Computed values

Randomly placed In atoms on Ru sites in AlRu (Pm-3m) (11.8 defects per 100 lattice sites, i.e. 24% of the Ru sublattice) was studied in DFT-PBEsol, where its root-mean-square displacement of the atoms from their lattice sites equals 0.19 Å and its largest principal strain against the perfect crystal at equal volume (in any cell, uncertain by up to 2 points) equals 0.7 %.
Within DFT-PBEsol, randomly placed Co atoms on Ni sites in NiSi (Pnma) (3.1 defects per 100 lattice sites, i.e. 6% of the Ni sublattice) is found to have a root-mean-square displacement of the atoms from their lattice sites of 0.02 Å and a largest principal strain against the perfect crystal at equal volume (in any cell, uncertain by up to 2 points) of 0.7 %.
Randomly placed Ar atoms on Al sites in Al (Fm-3m) (c = 5.8/100 per lattice site) was studied in DFT-PBEsol (remark: the lattice partly rebuilt itself on relaxing; a cell changed shape, which a film might not allow), where its root-mean-square displacement of the atoms from their lattice sites equals 1.15 Å and its largest principal strain against the perfect crystal at equal volume (in any cell, uncertain by up to 2 points) equals 12.0 %.
Within DFT-PBEsol, randomly placed S atoms on Si sites in CoSi2 (Fm-3m) (2.9 defects per 100 lattice sites, i.e. 4% of the Si sublattice) is found to have a root-mean-square displacement of the atoms from their lattice sites of 0.06 Å and a largest principal strain against the perfect crystal at equal volume (in any cell, uncertain by up to 2 points) of 0.4 %.
Randomly placed F atoms on N sites in NTa2 (P-3m1) (12.1 defects per 100 lattice sites, i.e. 36% of the N sublattice) was studied in DFT-PBEsol (remark: the lattice partly rebuilt itself on relaxing; a cell changed shape, which a film might not allow), where its root-mean-square displacement of the atoms from their lattice sites equals 0.50 Å and its largest principal strain against the perfect crystal at equal volume (in any cell, uncertain by up to 2 points) equals 4.0 %.